Computed values

When Co10SnGe2O16 (R-3m) is calculated with r2SCAN+U, the density is 6.07 g/cm³ and the energy above competing phases is 30 meV/atom.
We ran r2SCAN+rVV10 on Mo₃Se₄ (molybdenum selenide) (P6₃/m) and found that its density is 7.02 g/cm³, its energy above competing phases is 179 meV/atom, its cohesive energy is 4.58 eV/atom and its states at Fermi level is 0.25 per eV per atom. Experiment gives Mo3Se4 (R-3) a density of 6.8 g/cm³ (X-ray density from lattice parameters).
When Ti₃₀V₆C₃₆O (Cm) (no spin) is calculated with r2SCAN, the density is 5.05 g/cm³, the cohesive energy is 7.02 eV/atom and the states at Fermi level is 0.26 per eV per atom.
When KZn11 (I41/amd) is calculated with r2SCAN, the density is 6.53 g/cm³, the energy above competing phases is 36 meV/atom, the cohesive energy is 1.48 eV/atom and the states at Fermi level is 0.21 per eV per atom.
When Ag₂In₂TeSe₃ (C2) is calculated with r2SCAN+rVV10, the density is 5.79 g/cm³, the energy above competing phases is 6 meV/atom and the cohesive energy is 3.21 eV/atom.
We ran r2SCAN on Y3Zn3Al2 (Cmcm) and found that its density is 5.06 g/cm³, its energy above competing phases is 11 meV/atom, its cohesive energy is 3.47 eV/atom and its states at Fermi level is 0.63 per eV per atom.
We ran r2SCAN on Y₅Ga₂O₂ (yttrium gallium oxide) (Imma) and found that its density is 5.15 g/cm³, its energy above competing phases is 111 meV/atom, its cohesive energy is 5.24 eV/atom and its states at Fermi level is 0.42 per eV per atom.
We ran r2SCAN on NiPdGe₂ (nickel palladium germanide) (Pmc2₁) and found that its density is 8.76 g/cm³, its energy above competing phases is 12 meV/atom, its cohesive energy is 4.46 eV/atom and its states at Fermi level is 0.27 per eV per atom.
We ran r2SCAN+rVV10 on Ag₂ZnSnTe₄ (silver zinc tin telluride) (I4̄) and found that its density is 5.98 g/cm³, its energy above competing phases is 18 meV/atom and its cohesive energy is 2.92 eV/atom.
When Ti₂GeC MAX phase is calculated with r2SCAN, the density is 5.63 g/cm³, the energy above competing phases is -3 meV/atom, the cohesive energy is 6.10 eV/atom and the states at Fermi level is 0.39 per eV per atom. Experiment gives it a density of 5.68 g/cm³ (theoretical density from lattice parameters).
We ran r2SCAN+rVV10 on AsSe₂ (C2) and found that its density is 4.83 g/cm³, its energy above competing phases is 14 meV/atom and its cohesive energy is 2.92 eV/atom.
We ran r2SCAN on La2Pd2O7 (Fd-3m) and found that its density is 6.90 g/cm³, its energy above competing phases is -33 meV/atom and its cohesive energy is 5.29 eV/atom.
When La₂NBr (P6₃/mmc) is calculated with r2SCAN, the density is 6.60 g/cm³, the energy above competing phases is -20 meV/atom, the cohesive energy is 5.18 eV/atom and the states at Fermi level is 0.22 per eV per atom.
We ran r2SCAN on Li18Ta17TcO36 (Cm) (no spin) and found that its density is 9.41 g/cm³ and its cohesive energy is 6.31 eV/atom.
We ran r2SCAN on ScTaN₂ (scandium tantalum nitride) (P4/mmm) and found that its density is 9.79 g/cm³, its energy above competing phases is 194 meV/atom, its cohesive energy is 7.06 eV/atom and its states at Fermi level is 0.31 per eV per atom.
When the Pd-In-Bi compound Pd₁₅InBi₄ (P4/mmm) is calculated with MS2, the density is 12.78 g/cm³ and the states at Fermi level is 0.56 per eV per atom.
We ran r2SCAN on rock-salt PbTe (Fm3̄m) and found that its density is 7.96 g/cm³, its energy above competing phases is -297 meV/atom and its cohesive energy is 3.05 eV/atom. Experiment gives it a density of 8.16 g/cm³ (300 K) and a cohesive energy of 465 kJ/mol, or 2.41 eV per atom (heats of formation).
We ran r2SCAN on RuS (ruthenium sulfide) (F4̄3m) and found that its density is 6.39 g/cm³, its cohesive energy is 4.88 eV/atom and its states at Fermi level is 0.755 per eV per atom.
We ran r2SCAN on the La-Ru compound La₂Ru (R3̄m) (no spin) and found that its density is 6.73 g/cm³, its cohesive energy is 4.98 eV/atom and its states at Fermi level is 0.489 per eV per atom.
We ran r2SCAN on Nd3Ir (Pnma) and found that its density is 8.69 g/cm³, its energy above competing phases is 2 meV/atom and its states at Fermi level is 1.00 per eV per atom.
We ran r2SCAN on Zr2TcAl3 (P63/mmc) and found that its density is 5.75 g/cm³, its energy above competing phases is -21 meV/atom, its cohesive energy is 5.34 eV/atom and its states at Fermi level is 0.53 per eV per atom.
We ran r2SCAN+rVV10 on LuGaO₃ (lutetium gallium oxide) (P6₃cm) and found that its density is 8.24 g/cm³, its energy above competing phases is 14 meV/atom and its cohesive energy is 6.24 eV/atom. Experiment gives LuGaO3 (phase not stated) a density of 8.8 g/cm³.
When HfZr₄C₄ (hafnium zirconium carbide) (C2/m) is calculated with r2SCAN, the density is 7.55 g/cm³, the energy above competing phases is 6 meV/atom, the cohesive energy is 7.59 eV/atom and the states at Fermi level is 0.25 per eV per atom.
We ran r2SCAN+rVV10 on MnGe2Se4 (R-3m) and found that its density is 5.62 g/cm³, its energy above competing phases is 32 meV/atom, its cohesive energy is 3.63 eV/atom and its states at Fermi level is 0.25 per eV per atom.
When Zr₃SiO₈ (I4̄2m) is calculated with r2SCAN, the density is 5.53 g/cm³, the energy above competing phases is 47 meV/atom and the cohesive energy is 7.24 eV/atom.
We ran r2SCAN on CdAlAsSe (Pmn2₁) and found that its density is 4.80 g/cm³, its energy above competing phases is -1 meV/atom and its cohesive energy is 3.21 eV/atom.
When ThNbGe (I4/mmm) is calculated with r2SCAN, the density is 9.68 g/cm³, the energy above competing phases is 10 meV/atom, the cohesive energy is 6.00 eV/atom and the states at Fermi level is 0.75 per eV per atom.
When Pb₃SiO₅ (P2₁) is calculated with r2SCAN, the density is 8.19 g/cm³, the energy above competing phases is 5 meV/atom and the cohesive energy is 4.90 eV/atom.
We ran r2SCAN+rVV10 on Ba2BiSbO6 (R-3) and found that its density is 7.49 g/cm³, its energy above competing phases is -65 meV/atom and its cohesive energy is 5.00 eV/atom.
We ran r2SCAN+rVV10 on Ag₂MoBr₆ (silver molybdenum bromide) (R3̄) and found that its density is 5.43 g/cm³, its energy above competing phases is 2 meV/atom and its cohesive energy is 2.92 eV/atom.
When Pm₁₅ScSe₈O₄₈ (P1) is calculated with r2SCAN, the density is 6.48 g/cm³ and the energy above competing phases is 59 meV/atom.
We ran r2SCAN on the Na-Pt-In compound Na₂Pt₃In (R3̄m) and found that its density is 10.90 g/cm³, its energy above competing phases is 7 meV/atom, its cohesive energy is 4.09 eV/atom and its states at Fermi level is 0.37 per eV per atom.